r2SCAN run on monoclinic YBiO4 in #14, at 300 kelvin finished: lattice thermal conductivity within one 100 nm grain (a) = 1.6 W/(m K), lattice thermal conductivity within one 100 nm grain (b) = 2.2 W/(m K), lattice thermal conductivity within one 100 nm grain (c) = 2.4 W/(m K)
r2SCAN+U run on FeAlO3 in Pna21, at 600 K finished: lattice thermal conductivity within one 100 nm grain (a) = 3.7 W/(m K), lattice thermal conductivity within one 100 nm grain (b) = 2.9 W/(m K), lattice thermal conductivity within one 100 nm grain (c) = 3.0 W/(m K)
r2SCAN+rVV10 run on tetragonal BaGa2Se4 in #97, at 300 kelvin finished: lattice thermal conductivity within one 100 nm grain (a) = 1.0 W/(m K), lattice thermal conductivity within one 100 nm grain (b) = 1.0 W/(m K), lattice thermal conductivity within one 100 nm grain (c) = 4.0 W/(m K)
r2SCAN run on triclinic BaAl2GeS6 in #1, at 300 kelvin finished: lattice thermal conductivity within one 100 nm grain (a) = 0.82 W/(m K), lattice thermal conductivity within one 100 nm grain (b) = 0.82 W/(m K), lattice thermal conductivity within one 100 nm grain (c) = 0.86 W/(m K)
r2SCAN run on monoclinic barium bismuth oxyborate in #11, at 600 kelvin finished: lattice thermal conductivity within one 100 nm grain (a) = 0.68 W/(m K), lattice thermal conductivity within one 100 nm grain (b) = 1.7 W/(m K), lattice thermal conductivity within one 100 nm grain (c) = 1.1 W/(m K)
r2SCAN run on tetragonal YTOS in #139, at 300 kelvin finished: lattice thermal conductivity within one 100 nm grain (a) = 6.7 W/(m K), lattice thermal conductivity within one 100 nm grain (b) = 6.7 W/(m K), lattice thermal conductivity within one 100 nm grain (c) = 2.0 W/(m K)
r2SCAN+U run on rhombohedral AgFe(CO3)2 in #148, at 300 kelvin finished: lattice thermal conductivity within one 100 nm grain (a) = 3.4 W/(m K), lattice thermal conductivity within one 100 nm grain (b) = 3.4 W/(m K), lattice thermal conductivity within one 100 nm grain (c) = 1.3 W/(m K)
r2SCAN+rVV10 run on SrMg2Bi2 in P-3m1, at 300 K finished: lattice thermal conductivity within one 100 nm grain (a) = 3.7 W/(m K), lattice thermal conductivity within one 100 nm grain (b) = 3.7 W/(m K), lattice thermal conductivity within one 100 nm grain (c) = 3.4 W/(m K)
r2SCAN run on tetragonal terbium arsenate in #141, at 600 kelvin finished: lattice thermal conductivity within one 100 nm grain (a) = 3.8 W/(m K), lattice thermal conductivity within one 100 nm grain (b) = 3.8 W/(m K), lattice thermal conductivity within one 100 nm grain (c) = 4.7 W/(m K)
r2SCAN+rVV10 run on monoclinic CaBi2O4 in #12, at 300 kelvin finished: lattice thermal conductivity within one 100 nm grain (a) = 1.8 W/(m K), lattice thermal conductivity within one 100 nm grain (b) = 5.3 W/(m K), lattice thermal conductivity within one 100 nm grain (c) = 2.4 W/(m K)
r2SCAN run on monoclinic Ca3HfZr2N6 in #12, at 300 kelvin finished: lattice thermal conductivity within one 100 nm grain (a) = 4.3 W/(m K), lattice thermal conductivity within one 100 nm grain (b) = 8.0 W/(m K), lattice thermal conductivity within one 100 nm grain (c) = 4.2 W/(m K)
r2SCAN+rVV10 run on hexagonal ordered GaTe0.25Se0.75 in #186, at 300 kelvin finished: lattice thermal conductivity within one 100 nm grain (a) = 9.0 W/(m K), lattice thermal conductivity within one 100 nm grain (b) = 9.0 W/(m K), lattice thermal conductivity within one 100 nm grain (c) = 0.34 W/(m K)